First-principles data

the homogeneous gas reaction in which Ga(C₂H₅)₂F and Zn(C₂H₅)₂ swap ligands to yield Ga(C₂H₅)₃ and Zn(C₂H₅)F was studied in ωB97X-D3(BJ), where its length of the reacting Ga–F bond in the first reactant equals 1.78 Å, its Mayer bond index for the Ga-F bond that reacts in the first reactant equals 0.91, its Hirshfeld charge q_Ga in reactant 1 equals 0.57 e, its second reactant's reacting Zn–C bond length equals 1.96 Å, its Mayer bond index for the Zn-C bond that reacts in the second reactant equals 0.97 and its Hirshfeld partial charge on the Zn atom of the second reactant equals 0.48 e.